DFT results

Calculations on a C atom (bonded to 3 H and Hf) of intact adsorbed Hf(MeCp)2Me(OMe) on amorphous SiO2 with 4.1 F per nm² (coverage 0.69 per nm²) with r2SCAN ΔSCF on r2SCAN+rVV10 geometries (remark: not checked against measurements; one small patch, and a learned potential made the glass; the surface is metastable, as it has a lower form; partly dissociated, with a bond stretched by over 18%) yield a core-level C 1s binding-energy shift (relative to C bonded to 3 H and Hf in gaseous Hf(MeCp)2Me(OMe)) of 0.34 eV, an initial-state part of the C 1s shift (relative to C bonded to 3 H and Hf in gaseous Hf(MeCp)2Me(OMe)) of 0.94 eV and a final-state (screening) part of the C 1s shift (relative to C bonded to 3 H and Hf in gaseous Hf(MeCp)2Me(OMe)) of -0.60 eV.
With r2SCAN+rVV10, we obtain for the etch step *OH + *OH → *O + H2O(g) (H2O forming from OH and a neighbouring OH; once the site has reacted with 2 HF) on clean IrO₂(110) slab (surface unit cell of 1.20 nm²) (remark: not checked against measurements; other bonds change too; the initial surface may have a lower form) a reaction energy (to the adsorbed products, before desorption) of 1.25 eV.
Calculations on one impact of a neutral 50 eV Xe atom on fluorinated monoclinic HfO₂(1̄11) surface with 18.3 F atoms per nm² (at the instant of maximum force on the projectile, normal incidence onto a 0 K slab, aimed 0.1 Å from the highest Hf, flight line 0.54 Å from F (1.8 Å above the top) and 0.10 Å from Hf (at the top)) with r2SCAN+rVV10 on r2SCAN geometries (remark: not checked against measurements; one trajectory, not a mean) yield a potential energy (relative to the slab at rest and the projectile far away) of 18.98 eV.
Calculations on N on O's site in alpha-quartz GeO2 (P3121) (net spin 1 μB at charge 0 and 0 μB at charge -1) with DD-r2SCAN + one-dimensional multiphonon theory with HSE06 coupling (remark: other routes probably dominate; such values missed their lab check badly, and real capture can be far faster) yield a direct multiphonon capture cross-section at 300 K (electron capture at charge 0) of 5.9e-23 cm².
With RPBE, we obtain for the Si surface vacancy on MnP-structured PdSi(001) with Si termination (bulk-truncated surface, most stable termination) (remark: not checked against measurements; its lowest form is 2 × Si vacancy plus Si adatom; a lower form of the defect may exist; may depend on the cell's size; may not be converged with the cell's size; this ideal face wouldn't be stable in equilibrium) an effective formation energy (against the bulk, stoichiometric crystal at 300 °C) of -1.94 eV.
With r2SCAN with semicore states, we obtain for a Ga atom (bonded to 4 O at 1.82 to 1.94 Å) in In-Ga-Zn oxide (amorphous, 1:1:2 metal atomic ratio) (quenched, defect-free, sample ID 7) (remark: such values missed their lab check; a learned potential made the glass) a quadrupole coupling C_Q of ⁷¹Ga of 22.7 MHz.
With DFT-HSE06, we obtain for a (V_O + 2H) defect near the interface of Al₂O₃ with the GaN(0001) substrate (interface 1, GaN (0001) (Ga face)/amorphous Al₂O₃, d = 2.7 Å into the Al₂O₃) (remark: one site in one model; this method missed its lab check) a transition level above valence band of GaN (+2/0) of 2.32 eV.
Calculations on one extra W atom in 7% F fluorosilicate glass (SiOF) (charge +3, Fermi level at the gap centre, ⟨lowest-energy site⟩ averaged over the simulation cells) with DD-PBE0 on r2SCAN geometries (remark: not checked against measurements; the glass is a bond-switching model) yield a solution energy (against a free W atom) of 0.56 eV.
Calculations on hydrolysis of Si(OSiH₃)₃–OH (a cluster mimicking SiO₂) at the Si–O bond promoted by NH₃(aq) (extra explicit waters: 3, etchant: 1 M, mechanism: associative) with PBE0-D3(BJ)/SMD//B3LYP-D4 (remark: this method missed its lab check; the change with temperature is unreliable) yield a log10 of the Eyring rate per bond in s⁻¹ (80 °C, 1 mol/L of etchant) of 1.5.
With PBEsol on r2SCAN geometries, we obtain for zinc diffusing by the vacancy mechanism in Ti₂N (dititanium nitride) (P4₂/mnm, No. 136) (substituting for Ti, as a complex with a vacant Ti site) (remark: not checked against measurements; activation energies built on it missed their lab check) a migration barrier (along [001]) of 2.23 eV and a upper bound on the migration barrier (in all three dimensions) of 2.23 eV.
With TASK, we obtain for a Si vacancy near the SiO₂/4H-SiC(11̄00) interface (on the 4H-SiC side, 2.8 Å from interface 1, site with 4 C nearest neighbors) (remark: one site in one model; the defect moves or rebonds away from this site; the same calculation in HSE06 missed its lab check) an effective correlation energy U (charge +1) of 0.97 eV, an effective correlation energy U (charge 0) of -1.03 eV and an effective correlation energy U (charge -1) of 1.02 eV.
Calculations on the reaction MoF₆* + SiCl₃* → MoF₅* + SiCl₃F* on Si-terminated hexagonal MoSi₂(101̄1) with rev-vdW-DF2 (remark: this method missed its lab check; the surface itself rearranges; only an estimate, as no saddle converged; further bonds break past the saddle) yield an activation barrier from the separately adsorbed reactants of 1.00 eV.